First-principles data

At the HSE06+D3 level, a nanosheet of LiAlP2S6 in #15 (1 layer) shows a theoretical smallest direct gap of 4.143 eV.
According to r2SCAN meta-GGA, the (001) surface of TiSnS4 in P21/c (9.1 Å film) has a theoretical smallest direct gap of 0.488 eV.
According to v2-sregTM, Zr2PtSi2 (1 0 0) in #127 (6.3 Å film) has a theoretical smallest direct gap of 0.301 eV.
According to HSE06 hybrid DFT, the (10-10) surface of K5LiSb2 in R-3m (5.1 Å film) has a theoretical smallest direct gap of 0.457 eV.
At the DFT-LDA level, Sr2Sc2O5 (1 1 0) in #12 (7.7 Å film) shows a theoretical smallest direct gap of 2.928 eV.
At the HSE06 hybrid DFT level, the (110) surface of GaAlNP in Pmc21 (15.2 Å film) shows a theoretical smallest direct gap of 1.837 eV.
At the HSE12s level, disodium chromate (1 0 0) in #121 (5.5 Å film) shows a theoretical smallest direct gap of 4.962 eV.
At the sX-LDA level, Ba2Sr2P2O in #139 shows a theoretical smallest direct gap of 0.867 eV and a harmonic average of the effective mass of holes over crystal directions of 0.317 m_0.
According to HSE06 hybrid DFT, the (10-10) surface of La3BiSe2 in P-3m1 (3.8 Å film) (remark: doubtful) has a theoretical smallest direct gap of 0.656 eV.
At the HSE12s level, Ba2GeO2Te2 (0 1 0) in #11 (12.8 Å film) shows a theoretical smallest direct gap of 2.110 eV.
According to r²SCAN+rVV10, PbBiO2F (1 0 0) in #11 (12.3 Å film) has a theoretical smallest direct gap of 3.180 eV.
At the DFT (PBEsol) level, CdZn2STe2 (1 0 0) in #119 (8.4 Å film) shows a theoretical smallest direct gap of 1.155 eV.
According to DFT-LDA, a nanosheet of TiP2O6F2 in #164 (1 layer) has a theoretical smallest direct gap of 2.438 eV.
According to sX-LDA, the (1 0 0) surface plane of weissbergite (thallium antimony disulfide) (8.6 Å film) has a theoretical smallest direct gap of 1.593 eV. In the lab, bulk TlSbS2 (P-1) shows a smallest direct gap of 1.69 eV (300 K, reflectivity).
At the DFT-LDA level, the (11-20) surface of SnGe4S2Te3 in R3m (4.1 Å film) shows a theoretical smallest direct gap of 0.938 eV.
At the HSE06 hybrid DFT level, the (110) surface of AuAlS2 in P2/c (15.7 Å film) shows a theoretical smallest direct gap of 1.945 eV.
According to HSE06 hybrid DFT, the (100) surface of InGaSSe in Pmn21 (5.8 Å film) has a theoretical smallest direct gap of 1.223 eV.
According to r2SCAN meta-GGA, In2AlAsSb2 in #119 has a theoretical smallest direct gap of 0.469 eV.
According to HSE06 hybrid DFT, a nanosheet of ZrSnPtS6 in #8 (2 layers) has a theoretical smallest direct gap of 2.330 eV and a harmonic average of the effective mass of holes over crystal directions of 0.505 m_0.
At the HSE06 hybrid DFT level, Cd2SnSiAs4 (1 0 0) in #82 (14.9 Å film) shows a theoretical smallest direct gap of 1.353 eV.
At the DFT (PBEsol) level, MgCdZn4O6 (1 0 0) in #12 (13.0 Å film) shows a theoretical smallest direct gap of 0.729 eV.
At the HSEsol level, the (11-20) surface of YAlCO in R-3m (3.4 Å film) shows a theoretical smallest direct gap of 2.036 eV.
At the DFT-LDA level, SbAsO3 in #14 shows a theoretical smallest direct gap of 3.489 eV.
According to r2SCAN meta-GGA, ScInAl2N4 (11-20) in #156 (8.3 Å film) has a theoretical smallest direct gap of 1.815 eV.